Calculated properties

compound & symmetry & method & result \\
\hline
cubic Al3Co4Mn & Im-3m & PBE & density 6.67 g/cm³; energy above competing phases 10 meV/atom; cohesive energy 4.75 eV/atom; states at Fermi level 0.32 per eV per atom \\
cubic YLiTe2 & Fd-3m & r²SCAN & density 5.02 g/cm³; energy above competing phases -29 meV/atom; cohesive energy 4.10 eV/atom \\
orthorhombic Y2AgKSe4 & Imma & r²SCAN & density 5.03 g/cm³; cohesive energy 4.44 eV/atom \\
hexagonal PaCs2F7 & P63mc & r²SCAN & density 5.00 g/cm³; energy above competing phases 52 meV/atom; cohesive energy 5.11 eV/atom \\
triclinic Ag2Li4F11 & P-1 & r²SCAN & density 3.72 g/cm³; energy above competing phases 77 meV/atom; cohesive energy 3.29 eV/atom \\
orthorhombic OsReCr2B2 & Fmm2 & r²SCAN & density 12.94 g/cm³; energy above competing phases 67 meV/atom; cohesive energy 6.08 eV/atom; states at Fermi level 0.50 per eV per atom \\
rhombohedral Ni8Mg2CeB & R-3m & r²SCAN & density 7.51 g/cm³; energy above competing phases 40 meV/atom; cohesive energy 4.50 eV/atom; states at Fermi level 0.55 per eV per atom \\
TiVGeC & P63mc & r²SCAN & density 6.10 g/cm³; energy above competing phases 8 meV/atom; cohesive energy 5.92 eV/atom; states at Fermi level 0.43 per eV per atom \\